Computed values

DFT (PBE) run on (11-20) Al5P3As2 surface in R3m, no. 160, 7.9 Å thick film (remark: doubtful: it includes the strain energy of another functional's geometry) finished: surface energy per unit area = 0.81 J/m^2
DFT-LDA run on (11-20) carborundum surface in R3m, no. 160, 7.7 Å thick film (remark: doubtful: it includes the strain energy of another functional's geometry) finished: surface energy per unit area = 3.01 J/m^2; vs experimental value: SiC (hexagonal, P63mc): mean surface energy 3 J/m²